Crystal & Symmetry & Theory & Result \\
\hline
BiO$_2$Y$_2$ & I4/mmm & WC & mean density of states in a window of roughly ±0.2 eV centred on E$_F$ 0.123 states/eV per atom \\
AlIn$_2$N$_5$Sc$_2$ & R3m & r2SCAN meta-GGA & lowest zone-center optical phonon frequency (negative if imaginary) 85.96 cm-1; lattice thermal conductivity perpendicular to the c axis at 300 K 7.203 W m⁻¹ K⁻¹ \\